First-principles data

| formula | space group | system | functional | result |
|---|---|---|---|---|
| rhombohedral ordered W0.8Mo0.2 | R-3m, #166 | +2% (0001) biaxial strain, out-of-plane dimension fixed | PBEsol | mean distance to the closest neighbouring atom 2.728 Å; minimum first-shell distance around W 2.727 Å; maximum distance from W to its first-shell neighbors 2.776 Å |
| trigonal Al3Pd2 | P-3m1, #164 | with the lattice vectors of Al3Ni2 | PBE | mean distance to the closest neighbouring atom 2.397 Å; Pd-site bond length averaged over the 11 nearest neighbours 2.571 Å |
| orthorhombic B3AlP2Sb2 | Amm2, #38 | [100]–[010] shear strain: +1.8% | r2SCAN | mean distance to the closest neighbouring atom 2.131 Å; minimum first-shell distance around Al 2.301 Å; maximum distance from Al to its first-shell neighbors 2.515 Å |
| monoclinic Si4GeC3 | Cm, #8 | uniaxially strained by +1.5% along [010], zero transverse strain | PBE | mean distance to the closest neighbouring atom 1.978 Å; minimum first-shell distance around Si 1.909 Å; maximum distance from Si to its first-shell neighbors 2.127 Å |
| cubic SiSe2 | Pa-3, #205 | with the lattice vectors of SiS2 | PBEsol | mean distance to the closest neighbouring atom 2.330 Å; Se-site bond length averaged over the 3 nearest neighbours 2.330 Å |
| orthorhombic ordered Ga0.75Al0.25P0.5Sb0.5 | Pmm2, #25 | with the lattice vectors of Ga3AlAs2Sb2 | PBEsol | mean distance to the closest neighbouring atom 2.512 Å; P-site bond length averaged over the 4 nearest neighbours 2.470 Å |
| orthorhombic WNbO4 | Cmmm, #65 | with the lattice vectors of WVO4 | PBE | mean distance to the closest neighbouring atom 1.947 Å; Nb-site bond length averaged over the 6 nearest neighbours 2.006 Å |
| orthorhombic TaTiSi4 | Amm2, #38 | with the lattice vectors of ZrTiSi4 | PBEsol | mean distance to the closest neighbouring atom 2.540 Å; Ta-site bond length averaged over the 10 nearest neighbours 2.747 Å |
| ordered W0.5Mo0.5S2 | - | sheet | PBE | mean distance to the closest neighbouring atom 2.414 Å; thickness d from the bottommost to the topmost atom 3.135 Å; cell parameter a 3.185 Å; b-axis length 5.517 Å; S-site bond length averaged over the 3 nearest neighbours 2.416 Å |
| tetragonal CaFeO2 | P4/mmm, #123 | with the lattice vectors of CaCuO2 | PBE | mean distance to the closest neighbouring atom 2.083 Å; Fe-site bond length averaged over the 4 nearest neighbours 1.939 Å |
| hexagonal ScNi2Se3F | P-6m2, #187 | with the lattice vectors of ScZn2Se3F | PBEsol | mean distance to the closest neighbouring atom 2.432 Å; Ni-site bond length averaged over the 6 nearest neighbours 2.544 Å |
| orthorhombic ordered In0.5Al0.5P0.5Sb0.5 | Pmm2, #25 | [010]–[100] shear strain: +4.5% | PBE | mean distance to the closest neighbouring atom 2.548 Å; minimum first-shell distance around Sb 2.655 Å; maximum distance from Sb to its first-shell neighbors 2.790 Å |
| monoclinic ordered Si0.5Ge0.5 | Cm, #8 | uniaxially strained by +2.4% along [010], zero transverse strain | PBEsol | mean distance to the closest neighbouring atom 2.393 Å; minimum first-shell distance around Ge 2.408 Å; maximum distance from Ge to its first-shell neighbors 2.470 Å |
| tetragonal Sr2PtSeO6 | I4/m, #87 | with the lattice vectors of Sr2PtTeO6 | PBE | mean distance to the closest neighbouring atom 2.180 Å; Se-site bond length averaged over the 6 nearest neighbours 2.062 Å |
| GeBi2SeTe3 | - | sheet | rVV10 | mean distance to the closest neighbouring atom 3.014 Å; thickness d from the bottommost to the topmost atom 11.41 Å; cell parameter a 4.313 Å; Bi-site bond length averaged over the 6 nearest neighbours 3.189 Å |
| hexagonal Ti5Ga4 | P63/mcm, #193 | uniaxially strained by +3% along [0001], zero transverse strain | r2SCAN | mean distance to the closest neighbouring atom 2.659 Å; minimum first-shell distance around Ga 2.610 Å; maximum distance from Ga to its first-shell neighbors 2.884 Å |